* Zr5VC6 (P-3m1): HSE (remark: doubtful: it includes the strain energy of another functional's geometry) E_form -0.87 eV atom⁻¹
* orthorhombic MgSe3TeZn3 (Amm2): PET-MAD-S 1.6 (machine-learned potential) Hill-averaged shear modulus GH 24.84 GPa, Young's modulus E in the Hill approximation 64.47 GPa, Poisson's ratio (Hill) 0.298, longitudinal wave speed cL in a polycrystal 4.218 km s⁻¹, transverse sound velocity vt of the polycrystalline aggregate 2.263 km s⁻¹, Debye characteristic temperature from elastic data 257.2 K
* trigonal CdMg2Pd9 (P-3m1): SevenNet-0 (machine-learned potential) Hill-averaged shear modulus GH 25.71 GPa, Young's modulus E in the Hill approximation 72.27 GPa, elastic constant C11 173.4 GPa, elastic constant C12 109.9 GPa, elastic constant C13 99.70 GPa, elastic constant C33 181.9 GPa
* PtN2O2 (R-3m): rev-vdW-DF2 elastic constant C13 10.62 GPa, elastic constant C33 23.95 GPa, elastic constant C44 1.82 GPa, Poisson's ratio (Hill) 0.287